Task: estimate the Boltzmann equation in r²SCAN+U+rVV10 result for MgSO4 (magnesium sulphate) (space group #63) (temperature: 300).
Answer: isotropic average of κ_ph (300 K, r²SCAN+U including dispersion interactions) 10.71 W/(m·K), lowest directional κ_L at 300 K (r2SCAN+U, phonon BTE) 8.58 W/(m·K), r2SCAN+U Boltzmann-transport phonon thermal conductivity anisotropy factor (highest/lowest direction) at T = 300 K 1.71, mean phonon Γ/ω at 300 K (r2SCAN+U BTE) 1.37 % and relative contribution of phonon coherences to the lattice thermal conductivity at 300 K (BTE, r2SCAN+U) 2.69 %